Within RPBE at r²SCAN's lattice, a N self-interstitial adjacent to Ge incorporated on the Ga sublattice (N_i–Ge_Ga) in gallium nitride (charge +1, C1 but nearly Cs symmetry, local vibrational mode: the highest of 4, mainly a stretch of N-N) is found to have a harmonic frequency ω of 1268 cm⁻¹. Hf incorporated on the Y sublattice (Hf_Y) in cubic yttrium oxide (Ia-3) (Y site in a shell of 6 O, mean radius 2.28 Å, charge states 0 and -1 with net moments of 1 μB and 0 μB respectively, the 0 state being metastable) was studied in DFT (r2SCAN) (remark: the host also self-traps holes; such energies were too low in their lab check), where its vertical luminescence energy for valence-band hole capture, initial defect charge -1 equals 3.47 eV.